First-principles data

When adsorbed Al(CH3)2 on RhAl(110) (mixed Al/Rh termination, C precoverage 8.9 nm⁻²) (lateral cell area: 1.01 nm²) is calculated with rev-vdW-DF2 (remark: the surface itself rearranges; the layer rearranges into a lower form than its reference; the layer has a lower arrangement that the search missed; may include a further rebuilding of the surface; the layer is metastable), the shortest Al–Rh bond length between adsorbate and surface is 2.59 angstrom, the shortest bond between an Al atom of the adsorbate and an Al atom of the surface is 2.86 angstrom, the shortest C–Al bond length between adsorbate and surface is 2.06 angstrom, the longest Al-C bond length in the adsorbate is 2.30 angstrom and the longest C-H bond length in the adsorbate is 1.11 angstrom.